DFT results

When Alᵢ in zinc-blende CdS is calculated with hybrid DFT (HSE06) (remark: this charge state isn't settled), the Al–S nearest-neighbour bond length for charge +3 is 2.28 Å.